First-principles data

Q: What does r²SCAN+rVV10 give for BiCl3 adsorbed on α-cristobalite SiO2(101) with 4.9 single silanols per nm² (coverage 0.61 per nm², intact)?
A: The adsorption-induced deformation energy of the surface is 0.33 eV, the molecular deformation energy on adsorption is 0.10 eV, the E$_{int}$ between the deformed adsorbate and surface is -1.42 eV, the E$_{ads}$,nl (nonlocal dispersion part of the adsorption energy) is -0.30 eV, the change in zero-point vibrational energy on adsorption is 0.01 eV and the highest harmonic wavenumber of the adsorbate is 323 cm^-1.

Q: What does r²SCAN+rVV10 give for NH$_{2}$ on the Si(100)-(2×1):H surface, one H on every dimer atom (undissociated, 0.85 molecules/nm²) (remark: at best metastable, as a reacted form is lower in r2SCAN+rVV10; a bond of the surface opens)?
A: The adsorption-induced deformation energy of the surface is 2.35 eV, the molecular deformation energy on adsorption is 0.04 eV, the E$_{int}$ between the deformed adsorbate and surface is -4.08 eV, the E$_{ads}$,nl (nonlocal dispersion part of the adsorption energy) is -0.12 eV, the change in zero-point vibrational energy on adsorption is 0.17 eV and the highest harmonic wavenumber of the adsorbate is 3622 cm^-1.

Q: What does r²SCAN+rVV10 give for H$_{2}$O$_{2}$ adsorption complex on hydroxylated m-HfO$_{2}$(-111) (2.3 terminal OH/nm², 2.3 bridging OH/nm², 2.3 H$_{2}$O/nm²) (undissociated, 0.76 molecules/nm²)?
A: The adsorption-induced deformation energy of the surface is 0.51 eV, the molecular deformation energy on adsorption is 0.18 eV, the E$_{int}$ between the deformed adsorbate and surface is -2.13 eV, the E$_{ads}$,nl (nonlocal dispersion part of the adsorption energy) is -0.21 eV, the change in zero-point vibrational energy on adsorption is 0.07 eV and the highest harmonic wavenumber of the adsorbate is 3139 cm^-1.